DFT results

Calculations on Ba₃Lu₄O₉ (No. 155) with a search for hops corrected in HSE06 (with a learned potential, which alone relaxed some or all structures) (remark: here with no correction for the supercell's size) yield a migration barrier for interstitial Cu along the easiest path, by HSE06 of 1.19 eV.